First-principles data

Crystal  Symmetry  System  Functional  Remark  Electron-phonon coupling constant λ  Electrons' mean free path at 300 K [nm]
cubic IrPdCuAl  F-43m  -  r2SCAN meta-GGA  -  0.134  24.69
orthorhombic V6AlSn  Amm2  -  r2SCAN meta-GGA  doubtful  0.536  1.706
ScZrIr2  Cmmm  -  r2SCAN meta-GGA  -  0.432  11.37
cubic ordered Ta0.5Nb0.5Co3  Fm-3m  +2% (110) biaxial strain  r2SCAN meta-GGA  -  0.185  11.97
cubic ordered Zr0.5Hf0.5Ru  Fm-3m  -  r2SCAN meta-GGA  -  0.133  38.59
CaMgAl  Imma  -  r2SCAN meta-GGA  -  0.368  9.129
Y4N3  Pm-3m  -  DFT (PBEsol)  -  0.297  6.885
CuAl  P2/m  -  DFT (PBEsol)  -  0.296  14.50